Calculated properties

Compound & Case & Method & Remark & Result \\
\hline
amorphous SiO2 with 4.1 OH per nm² & trimethylaluminium adsorbed on a full inhibitor layer of (dimethylamino)trimethylsilane (bound by SiMe3(NMe2) + H* → SiC3H9* + C2H7N; 2.8 per nm²), less one molecule per cell,, 1.45 nm² cell, gas at 10 Pa & transition-state theory on r2SCAN+rVV10 & not checked against measurements; one patch of a glass that a learned potential made; the slab has a lower form; with estimated vibrations & log10 of the equilibrium site occupancy (fraction of sites) by the intact molecule at 250 °C, neglecting reactions -6.0 \\
amorphous Si$_{3}$N$_{4}$ surface with 4.3 NH$_{2}$ nm⁻² and 4.3 NH nm⁻² & (tert-butylimido)tris(dimethylamido)tantalum adsorbed, cell footprint 1.16 nm², gas pressure set to 10 Pa & transition-state theory on optB88-vdW//r2SCAN+rVV10 & not checked against measurements; crowded by its periodic images; one patch of a glass that a learned potential made; the slab has a lower form & log10 of the equilibrium site occupancy (fraction of sites) by the intact molecule at 250 °C, neglecting reactions -3.2 \\
Ru(0001) (clean surface) & tetrakis(dimethylamido)hafnium adsorbed on a full inhibitor layer of 3-hexyne (bound by hexyne → C6H9* + ½ H2; 3.2 per nm²), cell footprint 1.57 nm², gas pressure set to 10 Pa & transition-state theory on rev-vdW-DF2//r2SCAN+rVV10 & not checked against measurements; with estimated vibrations & log10 of the equilibrium site occupancy (fraction of sites) by the intact molecule at 250 °C, neglecting reactions -8.9 \\
pristine TiN(100) & tetrakis(dimethylamido)molybdenum adsorbed on a full inhibitor layer of aniline (bound by aniline → C6H6N* + ½ H2; 4.5 per nm²), less one molecule per cell,, cell footprint 1.78 nm², gas pressure set to 10 Pa & transition-state theory on optB88-vdW//r2SCAN+rVV10 & not checked against measurements; with estimated vibrations & log10 of the equilibrium site occupancy (fraction of sites) by the intact molecule at 250 °C, neglecting reactions -5.3 \\
a-Al$_{2}$O$_{3}$ slab with 7.2 surface OH per nm² & tricarbonyl(trimethylenemethane)ruthenium adsorbed on a full inhibitor layer of bis(dimethylamino)dimethylsilane (bound by SiMe2(NMe2)2 + H* → SiC4H12N* + C2H7N; 1.8 per nm²), less one molecule per cell,, cell footprint 1.11 nm², gas pressure set to 10 Pa & transition-state theory on r2SCAN+rVV10 & not checked against measurements; one patch of a glass that a learned potential made; the slab has a lower form; with estimated vibrations & log10 of the equilibrium site occupancy (fraction of sites) by the intact molecule at 250 °C, neglecting reactions -6.7 \\
W(110) (clean surface) & TaCl5 adsorbed on a full inhibitor layer of (dimethylamino)trimethylsilane (bound by SiMe3(NMe2) → SiC5H14N* + ½ H2; 2.0 per nm²), less one molecule per cell,, cell footprint 1.48 nm², gas pressure set to 10 Pa & transition-state theory on optB88-vdW//r2SCAN+rVV10 & not checked against measurements; with estimated vibrations & log10 of the equilibrium site occupancy (fraction of sites) by the intact molecule at 400 °C, neglecting reactions 0.0 \\
amorphous HfO2 with 6.7 OH per nm² & tricarbonyl(trimethylenemethane)ruthenium adsorbed on a full inhibitor layer of (dimethylamino)trimethylsilane (bound by SiMe3(NMe2) + H* → SiC3H9* + C2H7N; 2.5 per nm²), 1.19 nm² cell, gas at 10 Pa & transition-state theory on r2SCAN+rVV10 & not checked against measurements; one patch of a glass that a learned potential made; with estimated vibrations & log10 of the equilibrium site occupancy (fraction of sites) by the intact molecule at 250 °C, neglecting reactions -7.5 \\